DFT results

r²SCAN+rVV10 predicts that Rb2TaSCl5 (space group I4mm) has a mean electron effective mass of 1.80 electron masses. r²SCAN predicts that K4LaPu3O12 (space group I4/mmm) has a mean electron effective mass of 6.40 electron masses. r²SCAN+rVV10 gives KCu2InCl8 (space group P-1) a mean electron effective mass of 14.00 electron masses. r²SCAN+rVV10 gives Tl4CePm3S8 (space group R-3m) a mean electron effective mass of 4.30 electron masses. r²SCAN+rVV10 gives C13H14Cl2N2Zn (space group P21/m) a mean electron effective mass of 1.90 electron masses. r²SCAN+rVV10 predicts that Ba2SnTe2Se2 (space group P21/m) has a mean electron effective mass of 0.45 electron masses. r²SCAN predicts that SmDy2ErN4 (space group P2/m) has a mean electron effective mass of 0.18 electron masses. r²SCAN+rVV10 predicts that C11H8BrN3O (space group P-1) has a mean electron effective mass of 6.00 electron masses. r²SCAN gives Rb2NaDyF6 (space group Fm-3m) a mean electron effective mass of 0.51 electron masses. r²SCAN+rVV10 predicts that C18H32Cl2N12O4Zn (space group P-1) has a mean electron effective mass of 2.30 electron masses. r²SCAN gives HfCrFeAl (space group F-43m) a mean electron effective mass of 1.60 electron masses. r²SCAN predicts that YF3 (space group Pm-3m) has a mean electron effective mass of 0.67 electron masses. r²SCAN gives NaCaTiTaO6 (space group Pc) a mean electron effective mass of 0.86 electron masses. r²SCAN gives Ag2CO3 (space group P31c) a mean electron effective mass of 0.79 electron masses. r²SCAN gives Cs2KNpO4 (space group P2/m) a mean electron effective mass of 1.80 electron masses. r²SCAN+rVV10 gives Rb2NaUSe4 (space group P2/m) a mean electron effective mass of 9.60 electron masses. r²SCAN predicts that NaTbP4O12 (space group P21/c) has a mean electron effective mass of 0.56 electron masses. r²SCAN+rVV10 gives CsKAs2P (space group Fmmm) a mean electron effective mass of 0.61 electron masses. r²SCAN+U gives MnUO4 (space group Imma) a mean electron effective mass of 10.00 electron masses. r²SCAN+U predicts that LiAc3Co2O9 (space group P-3m1) has a mean electron effective mass of 1.40 electron masses. r²SCAN+rVV10 predicts that BaSrMgBi2 (space group Cmc21) has a mean electron effective mass of 0.29 electron masses. r²SCAN+rVV10 predicts that Fr2GeS3 (space group C2/m) has a mean electron effective mass of 1.80 electron masses. r²SCAN gives TlAcO3 (space group P21/m) a mean electron effective mass of 0.44 electron masses. r²SCAN+rVV10 predicts that RbPbSbBr6 (space group P312) has a mean electron effective mass of 0.75 electron masses.